First-principles data

Task: estimate the WC result for cubic ReO<sub>3</sub> ((110) in-plane biaxial strain of +1.5%, no out-of-plane cell relaxation).
Answer: mean Fermi velocity ⟨v<sub>F</sub>⟩ 8.482 10⁵ m/s, energy relative to the unstrained structure 10.68 meV atom⁻¹ and mean in-plane stress σ<sub>∥</sub> (positive = tensile) 8.219 GPa

Task: estimate the PBE result for AgAuCuBi [P3m1] (on the lattice of AgAuCuSn) (remark: doubtful).
Answer: mean Fermi velocity ⟨v<sub>F</sub>⟩ 9.924 10⁵ m/s

Task: estimate the LDA result for TlScTe<sub>2</sub> (thallium scandium telluride) [P4/mmm].
Answer: mean Fermi velocity ⟨v<sub>F</sub>⟩ 3.664 10⁵ m/s

Q: What does optB86b-vdW give for HfZrN2 [P-6m2] (-0.5% uniaxial strain along [1-100]) (remark: doubtful)?
A: The mean Fermi velocity ⟨v<sub>F</sub>⟩ is 4.645 10⁵ m/s.

Q: What does RPBE give for AgCu<sub>2</sub>Al intermetallic [P-6m2]?
A: The mean Fermi velocity ⟨v<sub>F</sub>⟩ is 9.732 10⁵ m/s.

Task: estimate the WC result for FeCo<sub>3</sub> intermetallic [Pm-3m] (remark: doubtful).
Answer: mean Fermi velocity ⟨v<sub>F</sub>⟩ 3.035 10⁵ m/s

Task: estimate the PBE result for Pt<sub>2</sub>ZnAg intermetallic [P4/mmm] (remark: doubtful).
Answer: mean Fermi velocity ⟨v<sub>F</sub>⟩ 5.445 10⁵ m/s

Task: estimate the LDA result for B1 AgF (-0.5% equibiaxial strain in (110)).
Answer: mean Fermi velocity ⟨v<sub>F</sub>⟩ 2.235 10⁵ m/s, energy relative to the unstrained structure -0.074 meV atom⁻¹ and mean in-plane stress σ<sub>∥</sub> (positive = tensile) 0.113 GPa

Task: estimate the r2SCAN result for InGaP2 [R-3m] (remark: doubtful).
Answer: mean Fermi velocity ⟨v<sub>F</sub>⟩ 6.837 10⁵ m/s

Task: estimate the r2SCAN result for hexagonal NiS ((11-20) in-plane biaxial strain of +2.4%, no out-of-plane cell relaxation) (remark: doubtful).
Answer: mean Fermi velocity ⟨v<sub>F</sub>⟩ 3.433 10⁵ m/s

Q: What does PW91 give for Pb<sub>2</sub>SbBr [P4/mmm] (lattice fixed to that of Pb<sub>2</sub>SbCl) (remark: doubtful)?
A: The mean Fermi velocity ⟨v<sub>F</sub>⟩ is 5.879 10⁵ m/s.

Task: estimate the RPBE result for SrZn2 [P6/mmm] (at 3 GPa).
Answer: mean Fermi velocity ⟨v<sub>F</sub>⟩ 5.767 10⁵ m/s

Task: estimate the PBEsol result for LiGa3 [Pm-3m] (on the lattice of LiAl3) (remark: doubtful).
Answer: mean Fermi velocity ⟨v<sub>F</sub>⟩ 12.58 10⁵ m/s

Q: What does PBEsol give for PtNi3 [Pm-3m] (on the lattice of MnNi3) (remark: doubtful)?
A: The mean Fermi velocity ⟨v<sub>F</sub>⟩ is 2.294 10⁵ m/s.

Q: What does rSCAN give for NaIn<sub>3</sub> intermetallic [Pm-3m] (lattice fixed to that of NaPb<sub>3</sub>) (remark: doubtful)?
A: The mean Fermi velocity ⟨v<sub>F</sub>⟩ is 10.29 10⁵ m/s.

Task: estimate the PBE result for Heusler FeCo<sub>2</sub>In ((001) in-plane biaxial strain of +3%, no out-of-plane cell relaxation).
Answer: mean Fermi velocity ⟨v<sub>F</sub>⟩ 4.207 10⁵ m/s, maximum site-projected spin moment 2.863 Bohr magnetons, energy relative to the unstrained structure 22.97 meV atom⁻¹ and mean in-plane stress σ<sub>∥</sub> (positive = tensile) 8.715 GPa

Task: estimate the AM05 result for TiNiCuLi [P4mm].
Answer: mean Fermi velocity ⟨v<sub>F</sub>⟩ 3.120 10⁵ m/s

Q: What does optB86b-vdW give for beta-brass (CuZn) (remark: doubtful)?
A: The mean Fermi velocity ⟨v<sub>F</sub>⟩ is 13.59 10⁵ m/s.

Task: estimate the PBEsol result for L12 Ag3Au [Pm-3m] (remark: doubtful).
Answer: mean Fermi velocity ⟨v<sub>F</sub>⟩ 10.78 10⁵ m/s

Task: estimate the r2SCAN result for L10 NiCu (+4.5% equibiaxial strain in (100)).
Answer: mean Fermi velocity ⟨v<sub>F</sub>⟩ 3.051 10⁵ m/s, energy relative to the unstrained structure 43.59 meV atom⁻¹ and mean in-plane stress σ<sub>∥</sub> (positive = tensile) 13.38 GPa

Task: estimate the r2SCAN result for AgScO2 [P4/mmm].
Answer: mean Fermi velocity ⟨v<sub>F</sub>⟩ 2.127 10⁵ m/s

Task: estimate the PBEsol result for LiBi [P4/mmm] (at 4 GPa).
Answer: mean Fermi velocity ⟨v<sub>F</sub>⟩ 14.99 10⁵ m/s

Q: What does PBE give for CoCu<sub>2</sub>In intermetallic [P4/mmm]?
A: The mean Fermi velocity ⟨v<sub>F</sub>⟩ is 3.369 10⁵ m/s.

Task: estimate the PBE result for NbW2Re [P4mm] (remark: doubtful).
Answer: mean Fermi velocity ⟨v<sub>F</sub>⟩ 4.551 10⁵ m/s

Q: What does PBEsol give for MgLa3 [Pm-3m] (remark: doubtful)?
A: The mean Fermi velocity ⟨v<sub>F</sub>⟩ is 3.733 10⁵ m/s.

Q: What does r2SCAN give for LaY intermetallic [P3m1] (remark: doubtful)?
A: The mean Fermi velocity ⟨v<sub>F</sub>⟩ is 2.295 10⁵ m/s.

Q: What does r2SCAN give for HfN [P63/mmc] (remark: doubtful)?
A: The mean Fermi velocity ⟨v<sub>F</sub>⟩ is 5.357 10⁵ m/s.

Task: estimate the LAK result for PdCuSnBi intermetallic [P3m1] (lattice fixed to that of AuCuSnBi) (remark: doubtful).
Answer: mean Fermi velocity ⟨v<sub>F</sub>⟩ 9.296 10⁵ m/s

Q: What does PBEsol give for SbO<sub>2</sub>Br [P4/mmm]?
A: The mean Fermi velocity ⟨v<sub>F</sub>⟩ is 2.384 10⁵ m/s.

Task: estimate the revTPSS result for PaN [P63/mmc] (remark: doubtful).
Answer: mean Fermi velocity ⟨v<sub>F</sub>⟩ 3.109 10⁵ m/s

Q: What does PBE give for 4H hexagonal Ag (P63/mmc symmetry prior to optimization) (remark: doubtful)?
A: The mean Fermi velocity ⟨v<sub>F</sub>⟩ is 13.53 10⁵ m/s.

Q: What does PBEsol give for YCd intermetallic [Pm-3m] (lattice fixed to that of YZn)?
A: The mean Fermi velocity ⟨v<sub>F</sub>⟩ is 2.550 10⁵ m/s.